{"compound": "F dopant at the O site of amorphous In-Ga-O with cation ratio In:Ga = 3:1", "system": "on a fourfold O site with Ga (1.84, 1.98 Å) and In (2.24, 2.43 Å) neighbors in the pristine host, Fermi energy at the conduction band edge, with respect to ½F2 and ½O2", "method": "hybrid DFT (HSE06)", "remark": "a learned potential made the glass; not checked against measurements; one site in one model", "formation energy in charge state +1 [eV]": -0.99, "formation energy in charge state -1 [eV]": 1.79}